{"formula": "monoclinic LaPO4", "case": "for T = 600 K", "xc": "DFT-r2SCAN", "third-order force as a percentage of the second-order force for classical thermal displacements": 19, "percent 4-phonon contribution to τ⁻¹ of heat-carrying phonons": 15, "percent of lattice heat conduction due to interband phonon tunneling": 24}
{"formula": "SnTe", "sg": "R3m", "case": "at 300 K", "xc": "r2SCAN+rVV10", "remark": "These force constants put the top of the spectrum at 143 cm⁻¹, where frozen waves give 133, so the fit is doubtful", "third-order force as a percentage of the second-order force for classical thermal displacements": 27, "percent 4-phonon contribution to τ⁻¹ of heat-carrying phonons": 26, "percent of lattice heat conduction due to interband phonon tunneling": 3}
{"formula": "Mg3ZnO4", "sg": "P-43m", "case": "at 300 K", "xc": "DFT-r2SCAN", "third-order force as a percentage of the second-order force for classical thermal displacements": 18, "percent 4-phonon contribution to τ⁻¹ of heat-carrying phonons": 4, "percent of lattice heat conduction due to interband phonon tunneling": 2}
{"formula": "Ag3VTe4", "sg": "P-43m", "case": "for T = 300 K", "xc": "r2SCAN+rVV10", "third-order force as a percentage of the second-order force for classical thermal displacements": 22, "percent 4-phonon contribution to τ⁻¹ of heat-carrying phonons": 37, "percent of lattice heat conduction due to interband phonon tunneling": 3}
{"formula": "anosovite-type Ta3N5", "case": "for T = 300 K", "xc": "DFT-r2SCAN", "third-order force as a percentage of the second-order force for classical thermal displacements": 12, "percent 4-phonon contribution to τ⁻¹ of heat-carrying phonons": 5, "percent of lattice heat conduction due to interband phonon tunneling": 3}
{"formula": "In7GaP8", "sg": "F-43m", "case": "at 300 K", "xc": "r2SCAN+rVV10", "third-order force as a percentage of the second-order force for classical thermal displacements": 17, "percent 4-phonon contribution to τ⁻¹ of heat-carrying phonons": 25}
{"formula": "ZrCuSiAs-type LaZnAsO", "sg": "P4/nmm", "case": "at 600 K", "xc": "DFT-r2SCAN", "third-order force as a percentage of the second-order force for classical thermal displacements": 25, "percent 4-phonon contribution to τ⁻¹ of heat-carrying phonons": 13, "percent of lattice heat conduction due to interband phonon tunneling": 6}
{"formula": "CrPTeS3", "sg": "C2/m", "case": "at 600 K", "xc": "r2SCAN+rVV10", "third-order force as a percentage of the second-order force for classical thermal displacements": 23, "percent 4-phonon contribution to τ⁻¹ of heat-carrying phonons": 18, "percent of lattice heat conduction due to interband phonon tunneling": 5}
{"formula": "SbPoCl", "sg": "P6_3mc", "case": "for T = 300 K", "xc": "r2SCAN+rVV10", "third-order force as a percentage of the second-order force for classical thermal displacements": 19, "percent 4-phonon contribution to τ⁻¹ of heat-carrying phonons": 12, "percent of lattice heat conduction due to interband phonon tunneling": 6}
{"formula": "BaTa2O6", "sg": "C2/m", "case": "for T = 600 K", "xc": "DFT-r2SCAN", "third-order force as a percentage of the second-order force for classical thermal displacements": 21, "percent 4-phonon contribution to τ⁻¹ of heat-carrying phonons": 14, "percent of lattice heat conduction due to interband phonon tunneling": 14}
{"formula": "BiI3-type FeCl3", "case": "for T = 600 K", "xc": "r2SCAN+U+rVV10", "third-order force as a percentage of the second-order force for classical thermal displacements": 26, "percent 4-phonon contribution to τ⁻¹ of heat-carrying phonons": 19, "percent of lattice heat conduction due to interband phonon tunneling": 15}
{"formula": "fergusonite GdTaO4", "sg": "C2/c", "case": "for T = 300 K", "xc": "DFT-r2SCAN", "third-order force as a percentage of the second-order force for classical thermal displacements": 14, "percent 4-phonon contribution to τ⁻¹ of heat-carrying phonons": 6, "percent of lattice heat conduction due to interband phonon tunneling": 7}
{"formula": "LaMgB3O7", "sg": "Cmme", "case": "for T = 300 K", "xc": "DFT-r2SCAN", "third-order force as a percentage of the second-order force for classical thermal displacements": 11, "percent 4-phonon contribution to τ⁻¹ of heat-carrying phonons": 6, "percent of lattice heat conduction due to interband phonon tunneling": 7}
{"formula": "LaCrTeO6", "sg": "P-31c", "case": "for T = 600 K", "xc": "r2SCAN+U", "third-order force as a percentage of the second-order force for classical thermal displacements": 19, "percent 4-phonon contribution to τ⁻¹ of heat-carrying phonons": 9, "percent of lattice heat conduction due to interband phonon tunneling": 11}
{"formula": "Cu2Ge2AsP3", "sg": "C2", "case": "for T = 300 K", "xc": "DFT-r2SCAN", "third-order force as a percentage of the second-order force for classical thermal displacements": 20, "percent 4-phonon contribution to τ⁻¹ of heat-carrying phonons": 9, "percent of lattice heat conduction due to interband phonon tunneling": 1}
{"formula": "CrGeNbO6", "sg": "P4_2nm", "case": "for T = 600 K", "xc": "r2SCAN+U", "third-order force as a percentage of the second-order force for classical thermal displacements": 19, "percent 4-phonon contribution to τ⁻¹ of heat-carrying phonons": 8, "percent of lattice heat conduction due to interband phonon tunneling": 14}
{"formula": "BaMn2(PO4)2", "sg": "R-3", "case": "at 600 K", "xc": "r2SCAN+U", "third-order force as a percentage of the second-order force for classical thermal displacements": 20, "percent 4-phonon contribution to τ⁻¹ of heat-carrying phonons": 22, "percent of lattice heat conduction due to interband phonon tunneling": 31}
{"formula": "Cu2SiSe3", "sg": "Cmc21", "case": "at 600 K", "xc": "DFT-r2SCAN", "third-order force as a percentage of the second-order force for classical thermal displacements": 30, "percent 4-phonon contribution to τ⁻¹ of heat-carrying phonons": 23, "percent of lattice heat conduction due to interband phonon tunneling": 8}
{"formula": "TiRhAs", "sg": "F-43m", "case": "for T = 300 K", "xc": "DFT-r2SCAN", "third-order force as a percentage of the second-order force for classical thermal displacements": 14, "percent 4-phonon contribution to τ⁻¹ of heat-carrying phonons": 4, "percent of lattice heat conduction due to interband phonon tunneling": 1}
{"formula": "Cs2UO4", "sg": "I4/mmm", "case": "for T = 300 K", "xc": "DFT-r2SCAN", "third-order force as a percentage of the second-order force for classical thermal displacements": 18, "percent 4-phonon contribution to τ⁻¹ of heat-carrying phonons": 11, "percent of lattice heat conduction due to interband phonon tunneling": 4}
{"formula": "ZnBe2Se3", "sg": "Cc", "case": "for T = 300 K", "xc": "DFT-r2SCAN", "third-order force as a percentage of the second-order force for classical thermal displacements": 17, "percent 4-phonon contribution to τ⁻¹ of heat-carrying phonons": 6, "percent of lattice heat conduction due to interband phonon tunneling": 1}
{"formula": "AgInTeS", "sg": "Cc", "case": "for T = 300 K", "xc": "r2SCAN+rVV10", "third-order force as a percentage of the second-order force for classical thermal displacements": 23, "percent 4-phonon contribution to τ⁻¹ of heat-carrying phonons": 27, "percent of lattice heat conduction due to interband phonon tunneling": 9}
{"formula": "ZrWO4", "sg": "I4_1/amd", "case": "for T = 300 K", "xc": "r2SCAN+U", "third-order force as a percentage of the second-order force for classical thermal displacements": 13, "percent 4-phonon contribution to τ⁻¹ of heat-carrying phonons": 4, "percent of lattice heat conduction due to interband phonon tunneling": 8}
{"formula": "GaGeAsS", "sg": "P3m1", "case": "for T = 600 K", "xc": "r2SCAN+rVV10", "third-order force as a percentage of the second-order force for classical thermal displacements": 23, "percent 4-phonon contribution to τ⁻¹ of heat-carrying phonons": 15, "percent of lattice heat conduction due to interband phonon tunneling": 1}